First-principles data

Q: What does PET-OMat-S (machine-learned potential) give for Cd3In2GaP3Se3 (Cm)?
A: The lowest zone-center optical phonon frequency (negative if imaginary) is 44.08 cm^-1.

Task: estimate the MS0 result for Ni3AuSn2 (P-3m1).
Answer: heat of formation -0.15 eV per atom

Q: What does HSE06 give for ZnIn4As4S (R3m) (on the lattice of ZnIn4P4S)?
A: The computed minimum direct band gap is 0.827 eV.

Q: What does PBEsol give for La₃LuO₆ (P3m1, trigonal) (ε_[0001] = +2.4%, uniaxial)?
A: The V/N is 15.3 Å³ per atom.

Q: What does r2SCAN+rVV10 give for NbSi (Pm3̄m, cubic) (remark: doubtful: it includes the strain energy of another functional's geometry)?
A: The total-energy difference E − E_Cmcm is 459.5 meV atom⁻¹.

Task: estimate the LDA result for Na₂MnSnCl₆ (R3, rhombohedral) (remark: doubtful: it includes the strain energy of another functional's geometry).
Answer: heat of formation -1.40 eV per atom

Task: estimate the MS0 result for ordered Hg₀.₄Zn₀.₆S (R3m, rhombohedral) (uniaxial strain ∥ [112̄0]: +2%, transverse dimensions constant).
Answer: computed minimum direct band gap 0.858 eV

Q: What does SCAN give for Rh₂AgSn (Fm3̄m, cubic)?
A: The heat of formation is -0.22 eV per atom.